First-principles data

missing O atom with N added, near the boundary of amorphous Al2O3 on amorphous InGaZn4O7, depth in a-InGaZn4O7 = 6.4 Å, relative to interface 1 | HISS (remark: one site in one model; a metastable level in HSE06; the glass itself may hold the carrier; includes a wider rearrangement of the stack; the same calculation in HSE06 missed its lab check) | ε(+1/0) − E_VBM, a-InGaZn4O7: 2.54 eV